Q: What does PET-OMAD-S (machine-learned potential) give for Ag1 Au1 in Pm-3m, cubic?
A: The energy relative to the CuPt-type phase is 44.09 meV/atom.

Q: What does MEAM (force field) give for L10 FeNi in P4/mmm?
A: The energy relative to the CuPt-type phase is -54.57 meV/atom.

Task: estimate the GGA-PBEsol result for Cu1 Pt1 in Pm-3m, cubic (remark: doubtful: it includes the strain energy of another functional's geometry).
Answer: energy relative to the CuPt-type phase 65.66 meV/atom

Task: estimate the GGA-PBEsol result for TiIn in Pm-3m (remark: doubtful: it includes the strain energy of another functional's geometry).
Answer: energy relative to the CuPt-type phase -18.33 meV/atom

Task: estimate the MACE-MPA-0 (machine-learned potential) result for Au1 Pt1 in Pm-3m, cubic.
Answer: energy relative to the CuPt-type phase 100.7 meV/atom

Task: estimate the PET-OMat-S (machine-learned potential) result for L10 TiAl.
Answer: energy relative to the CuPt-type phase -200.0 meV/atom

Task: estimate the r2SCAN+rVV10 result for Mg1 Ti1 in P4/mmm, tetragonal (remark: doubtful: it includes the strain energy of another functional's geometry).
Answer: energy relative to the CuPt-type phase -42.97 meV/atom